{"formula": "low-density non-crystalline InGaZnO₄ (mass density 5.53 g/cm³)", "case": "In atom (bonded to 5 O; to 6 O without the defect; 2.22 Å from the defect) at an O vacancy (charge +2; the missing O was bonded to 2 In and 1 Zn; nearest metals In at 2.2 Å, In at 2.4 Å, Zn at 2.6 Å, Zn at 3.7 Å and Zn at 3.7 Å)", "xc": "LAK on r2SCAN geometries", "remark": "such values missed their lab check, which had only other elements; a learned potential made the glass", "¹¹⁵In NMR quadrupolar coupling parameter C_Q [MHz]": -266}